First-principles data

## P42/nmc tetragonal HfO2 containing 6.25% lanthanum and 6.25% phosphorus on the metal sites, fully relaxed Hf28La2P2O64 supercell, one special quasi-random structure
r2SCAN+rVV10 results
remark: the tetragonal cell is distorted, and is tetragonal only on average; the cell is held, and may deform if free
mean Born charge of lanthanum: 4.26 e
mean Born charge of hafnium: 5.22 e
mean Born charge of phosphorus: 4.08 e
mean Born charge of oxygen: -2.55 e